DFT results

Calculations on BaPtN (P42/mmc) with AM05 (remark: doubtful: it includes the strain energy of another functional's geometry) yield a heat of formation of -0.61 eV atom⁻¹.

Calculations on Tb3ZrAs4 (Cmmm) with GGA-PBEsol yield a heat of formation of -1.45 eV atom⁻¹.